the reaction N2O* → N2* + O* on Ir(111); harmonic transition-state theory on RPBE//rev-vdW-DF2; log10 of the backward rate constant in s⁻¹ (300 °C, per site at unit coverages) -7.9; log10 of the reaction probability per collision from the gas (300 °C) -5.7
reaction TiF4* + SiCl3* → TiF3* + SiCl3F* on Si-terminated C49-TiSi2(021) (axes a < c < b); harmonic transition-state theory on rev-vdW-DF2 (remark: this method missed its lab check on barriers; the surface itself rearranges; the saddle is only one stage's, and another may be higher; DFT didn't follow the whole path); log10 of the backward rate constant in s⁻¹ (300 °C, per site at unit coverages) 4.4
SiCl3CH3* dissociation into CH3* and SiCl3* on Cu(111); harmonic transition-state theory on RPBE//rev-vdW-DF2 (remark: a lower path, on which other bonds change too, may exist; only an estimate, as no saddle converged; further bonds break past the saddle); log10 of the backward rate constant in s⁻¹ (300 °C, per site at unit coverages) 1.5; log10 of the reaction probability per collision from the gas (300 °C) -25.9
the reaction MoCl2* → MoCl* + Cl* on Si-terminated hexagonal MoSi2(10-11); harmonic transition-state theory on rev-vdW-DF2 (remark: this method missed its lab check on barriers; the barrier may be too low, as DFT didn't follow the whole path; the barrier may be far too high, as the path may not begin at the reactant's lowest pose; the path may not begin at the reactant's pose); log10 of the backward rate constant in s⁻¹ (300 °C, per site at unit coverages) 6.1
reaction MoCp(CO)* → Mo(CO)* + (Cp)* on Mo(110); harmonic transition-state theory on rev-vdW-DF2 (remark: this method missed its lab check on barriers); log10 of the backward rate constant in s⁻¹ (300 °C, per site at unit coverages) 6.9
breaking of the H–O bond of surface-bound OH, giving H* and O*, on Rh(111) predosed to 9.9 O per nm², simulation cell of 1.01 nm² in the surface plane; harmonic transition-state theory on r2SCAN+rVV10//rev-vdW-DF2 (remark: the same calculation in rev-vdW-DF2 missed its lab check on clean surfaces' barriers; the layer rearranges into a higher form than its reference, and a lower one may exist; the search may have missed a lower arrangement of the layer; the products may have a lower form, or attract; the slab's lower magnetic state isn't used); log10 of the backward rate constant in s⁻¹ (300 °C, per site at unit coverages) 8.0
hydrogen transfer from adsorbed Si2H6 to the Si-terminated TiSi(210) surface (b < c < a setting) to form adsorbed SiH3SiH2; harmonic transition-state theory on RPBE//rev-vdW-DF2 (remark: the barrier may be far too high, as the path may not begin at the reactant's lowest pose); log10 of the backward rate constant in s⁻¹ (300 °C, per site at unit coverages) 8.1; log10 of the reaction probability per collision from the gas (300 °C) -0.8
elementary step SiClF3* → SiClF2* + F* on the Si-terminated (011) surface of PtSi (axes b < a < c); harmonic transition-state theory on RPBE//rev-vdW-DF2; log10 of the backward rate constant in s⁻¹ (300 °C, per site at unit coverages) -6.2; log10 of the reaction probability per collision from the gas (300 °C) -14.4
*Al(CH3)2 + *TiBr4 → *Al(CH3)2Br + *TiBr3 on Al-terminated Al3Ti(110); harmonic transition-state theory on optB88-vdW//rev-vdW-DF2 (remark: the same calculation in rev-vdW-DF2 missed its lab check on barriers; an adsorbate has partly split; the program warned about an electronic state; further bonds break past the saddle); log10 of the backward rate constant in s⁻¹ (300 °C, per site at unit coverages) 10.9
SiBrCl3(ads) → SiBrCl2(ads) + Cl(ads) on Si-terminated tetragonal WSi2(112); harmonic transition-state theory on RPBE//rev-vdW-DF2 (remark: a lower path, on which other bonds change too, may exist); log10 of the backward rate constant in s⁻¹ (300 °C, per site at unit coverages) -6.7; log10 of the reaction probability per collision from the gas (300 °C) -12.9
the reaction ZnO* → Zn* + O* on Ru(0001); harmonic transition-state theory on RPBE//rev-vdW-DF2 (remark: no saddle, as the path falls straight to the products; a reactant or product has no intact minimum); log10 of the backward rate constant in s⁻¹ (300 °C, per site at unit coverages) 7.9
reaction AlH2(Me-amd)* → AlH(Me-amd)* + H* on Al/Co-terminated CoAl(110), Me-amd: N,N'-dimethylacetamidinate; harmonic transition-state theory on r2SCAN+rVV10//rev-vdW-DF2 (remark: the same calculation in rev-vdW-DF2 missed its lab check on barriers; the slab's lower magnetic state isn't used); log10 of the backward rate constant in s⁻¹ (300 °C, per site at unit coverages) 12.1; log10 of the reaction probability per collision from the gas (300 °C) 0.0